First-principles data

- orthorhombic Ag3 Er3 Ga8 (space group Immm): DFT (r2SCAN) rms displacement at 298 K (Er, a) 0.084 Å, rms displacement at 298 K (Er, b) 0.095 Å, rms displacement at 298 K (Er, c) 0.080 Å, rms displacement at 298 K (Ag, a) 0.107 Å, rms displacement at 298 K (Ag, b) 0.104 Å, rms displacement at 298 K (Ag, c) 0.098 Å
- rhombohedral B2 Ca1 Mn1 O6 (space group R-3): r²SCAN+U rms displacement at 298 K (Ca, c) 0.073 Å, rms displacement at 298 K (Ca, perpendicular to c) 0.083 Å, rms displacement at 298 K (Mn, c) 0.065 Å, rms displacement at 298 K (Mn, perpendicular to c) 0.053 Å, rms displacement at 298 K (B, c) 0.077 Å, rms displacement at 298 K (B, perpendicular to c) 0.064 Å
- orthorhombic Li1 Mg1 O4 V1 (space group Cmcm): DFT (r2SCAN) rms displacement at 298 K (Li, a) 0.160 Å, rms displacement at 298 K (Li, b) 0.104 Å, rms displacement at 298 K (Li, c) 0.100 Å, rms displacement at 298 K (Mg, a) 0.081 Å, rms displacement at 298 K (Mg, b) 0.077 Å, rms displacement at 298 K (Mg, c) 0.074 Å
- tetragonal Sb4 Ta5 (space group I4/m): DFT (r2SCAN) rms displacement at 298 K (Ta, c) 0.065 Å, rms displacement at 298 K (Ta, perpendicular to c) 0.063 Å, rms displacement at 298 K (Sb, c) 0.067 Å, rms displacement at 298 K (Sb, perpendicular to c) 0.069 Å
- monoclinic Cu1 Gd1 S2 (space group P21/c): DFT (r2SCAN) rms displacement at 298 K (Gd, a) 0.085 Å, rms displacement at 298 K (Gd, b) 0.077 Å, rms displacement at 298 K (Gd, c) 0.084 Å, rms displacement at 298 K (Cu, a) 0.107 Å, rms displacement at 298 K (Cu, b) 0.116 Å, rms displacement at 298 K (Cu, c) 0.126 Å
- stannite Ag2ZnSnTe4: r²SCAN+rVV10 rms displacement at 298 K (Te, c) 0.127 Å, rms displacement at 298 K (Te, perpendicular to c) 0.139 Å
- orthorhombic Er1 Rb1 Te3 Zn1 (space group Cmcm): r²SCAN+rVV10 rms displacement at 298 K (Zn, a) 0.126 Å, rms displacement at 298 K (Zn, b) 0.145 Å, rms displacement at 298 K (Zn, c) 0.118 Å, rms displacement at 298 K (Te, a) 0.108 Å, rms displacement at 298 K (Te, b) 0.122 Å, rms displacement at 298 K (Te, c) 0.114 Å
- BaAs2O6 (space group C2/c): DFT (r2SCAN) rms displacement at 298 K (Ba, a) 0.094 Å, rms displacement at 298 K (Ba, b) 0.086 Å, rms displacement at 298 K (Ba, c) 0.095 Å, rms displacement at 298 K (As, a) 0.077 Å, rms displacement at 298 K (As, b) 0.071 Å, rms displacement at 298 K (As, c) 0.072 Å
- Sn3Te4 (space group R-3m): r²SCAN+rVV10 rms displacement at 298 K (Sn, c) 0.137 Å, rms displacement at 298 K (Sn, perpendicular to c) 0.126 Å, rms displacement at 298 K (Te, c) 0.121 Å, rms displacement at 298 K (Te, perpendicular to c) 0.123 Å
- monoclinic F1 Li1 Na1 Ni1 O4 P1 (space group P21/c): r²SCAN+U rms displacement at 298 K (O, a) 0.101 Å, rms displacement at 298 K (O, b) 0.093 Å, rms displacement at 298 K (O, c) 0.093 Å, rms displacement at 298 K (F, a) 0.093 Å, rms displacement at 298 K (F, b) 0.099 Å, rms displacement at 298 K (F, c) 0.085 Å
- Al2WO6 (space group P42/mnm): DFT (r2SCAN) rms displacement at 298 K (Al, c) 0.052 Å, rms displacement at 298 K (Al, perpendicular to c) 0.064 Å, rms displacement at 298 K (W, c) 0.044 Å, rms displacement at 298 K (W, perpendicular to c) 0.051 Å, rms displacement at 298 K (O, c) 0.060 Å, rms displacement at 298 K (O, perpendicular to c) 0.065 Å
- monoclinic K1 Na1 O7 P2 Zn1 (space group P21/c): DFT (r2SCAN) rms displacement at 298 K (Zn, a) 0.097 Å, rms displacement at 298 K (Zn, b) 0.102 Å, rms displacement at 298 K (Zn, c) 0.111 Å, rms displacement at 298 K (P, a) 0.089 Å, rms displacement at 298 K (P, b) 0.102 Å, rms displacement at 298 K (P, c) 0.108 Å